With PBEsol, we obtain for the Ni₂HfSi₂(1 1 2) surface [I4/mmm] (no spin) a surface energy of 2.19 J/m².
Calculations on the Ga₃Nb₄Lu₂C₃(0 0 1) surface [Cmcm] with r²SCAN yield a surface energy of 2.00 J/m².
With r²SCAN, we obtain for the PtCoFeMn(3 3 1) surface [F4̄3m] a surface energy of 2.08 J/m².
Calculations on the AlNi₄Ho(1 0 0) surface [Cmmm] (no spin) with r²SCAN yield a surface energy of 2.02 J/m².
Calculations on the In₂CdGeN₄(2 3 0) surface [Pmn2₁] with r²SCAN yield a surface energy of 1.50 J/m².
Calculations on the Al₃IrNi₂Y₃(213̄0) surface [P6̄2m] (no spin) with r²SCAN yield a surface energy of 1.54 J/m².
With r²SCAN, we obtain for the (121) surface of Sc3P [Pnma] a surface energy of 1.53 J/m².
With r²SCAN, we obtain for the Co₂Re₃Ta₃B(202̄1) surface [P6̄2m] a surface energy of 3.19 J/m².